r2SCAN on r2SCAN+rVV10 geometries predicts that the reaction P=O + H2O → P(OH)-OH of one molecule with one P=O bond in borophosphosilicate glass with three B and two P to 14 Si (modelled as Si28B6P4O75) (at one 1.45 Å bond picked as typical, with the attacked P bonded to O at 1.45, O at 1.57, O at 1.57 and O at 1.58 Å, and the double bond's O to P at 1.45 Å, the 2nd of 2 such) (remark: not checked against measurements; the glass is a bond-switching model) has an energy of the molecule beside the bond before it reacts (relative to the free gas and the empty glass) of -0.62 eV. r2SCAN+rVV10 gives the removal of one surface atom as Mo(g) on molybdenum (110) surface, bare before adsorption, with 1.2 × 10¹⁴ N atoms/cm² adsorbed (in-plane supercell area: 0.84 nm2) (remark: not checked against measurements; an upper bound) a removal energy (at the easiest site found, with any ligands taken from the surface) of 7.42 eV. transition-state theory on optB88-vdW//r2SCAN+rVV10 gives the reaction Mo(CO)5* + H2 → MoH(CO)5* + H* (with that H on an atom that held the fragment) on TiN(111), with a full layer of O in the places of the next N, and H on one O in three, carrying the product of Mo(CO)6 → Mo(CO)5* + CO (cell footprint 0.93 nm², gas pressure set to 10 Pa) (remark: not checked against measurements; the precursor's own reaction is doubtful; the saddle may be that of another motion; with estimated vibrations) a log10 of the rate constant of the reaction from the adsorbed state in s⁻¹ (250 °C) of 6.0. DFT-HSE06 gives a near-interface O vacancy in interface model 2 of SiO2 on Si(001) (site in the amorphous SiO2 film, 5.2 Å off interface 1, CN = 2 (Si)) (remark: one site in one model; this method missed its lab check) an effective correlation energy U (charge +1) of -2.13 eV.